Computed values

gaseous Mo(NHSi(OSiH3)3)Cl4 by ωB97M-V//ωB97X-D3(BJ) -> spin multiplicity M of the ground electronic state 2
gaseous MnI2⁻, anion of: manganese diiodide by ωB97M-V//ωB97X-D3(BJ) -> spin multiplicity of the lowest electronic state 5
gaseous BCl(NMe3), name: chloro(trimethylamine)boron by ωB97M-V//ωB97X-D3(BJ) -> spin multiplicity of the lowest electronic state 1
gaseous Zn(OH) by ωB97M-V//PBE0-D3(BJ) -> ground-state spin multiplicity, M = 2S + 1 2
gaseous TiCl(OEt)⁻, anion of: chloro(ethoxo)titanium by ωB97M-V//ωB97X-D3(BJ) -> spin multiplicity of the lowest electronic state 2
gaseous Nb(OMe)3⁻, anion of: trimethoxoniobium by ωB97M-V//ωB97X-D3(BJ) -> spin multiplicity of the lowest electronic state 2
gaseous AlMe(CF3)⁻, anion of: methyl(trifluoromethyl)aluminium by ωB97M-V//ωB97X-D3(BJ) -> spin multiplicity of the lowest electronic state 1
gaseous IrHF5 by ωB97M-V//ωB97X-D3(BJ) -> spin multiplicity M of the ground electronic state 4
gaseous IrCl2(OH)⁺, cation of: dichloro(hydroxo)iridium by ωB97M-V//ωB97X-D3(BJ) -> spin multiplicity of the lowest electronic state 2
gaseous Ag(acnac), acnac: 4-methylamino-3-penten-2-onato by ωB97M-V//PBE0-D3(BJ) -> ground-state spin multiplicity, M = 2S + 1 1
gaseous Cu(hfac)2(C2H4), hfac: hexafluoroacetylacetonato by ωB97M-V//PBE0-D3(BJ) -> ground-state spin multiplicity, M = 2S + 1 2
gaseous Ru(EtCp)Me⁻, anion of: (ethylcyclopentadienyl)(methyl)ruthenium by ωB97M-V//ωB97X-D3(BJ) (remark: a ground state's spin is unsure) -> spin multiplicity of the lowest electronic state 2
gaseous GeMe(NH2), name: amido(methyl)germanium by ωB97M-V//ωB97X-D3(BJ) -> spin multiplicity of the lowest electronic state 1
gaseous ZrOI⁺, cation of: iodooxozirconium by ωB97M-V//ωB97X-D3(BJ) -> spin multiplicity of the lowest electronic state 1
gaseous RuCl(CO)3, name: tricarbonylchlororuthenium by ωB97M-V//ωB97X-D3(BJ) -> spin multiplicity of the lowest electronic state 2
gaseous Ru(dmamp)2, dmamp: 1-dimethylamino-2-methyl-2-propoxo by ωB97M-V//PBE0-D3(BJ) -> ground-state spin multiplicity, M = 2S + 1 3